compound	symmetry	case	functional	result
Zn2Cd3Se2Te3 (11-20) surface	R3m	8.7 Å thick film	HISS	calculated band gap 2.55 eV
CaCu3O4	Pm-3n	neutral O vacancy, 32-atom cell	optPBE-vdW	density of states within about 0.4 eV of the Fermi level 0.393 states/eV per atom
Sc2InAlN4	P4/mmm	(110) surface, 8.9 Å film	DFT (PBEsol)	ionization energy 3.92 eV
Sc4CN	P2/m	-	DFT (r2SCAN)	density of states within about 0.4 eV of the Fermi level 0.693 states/eV per atom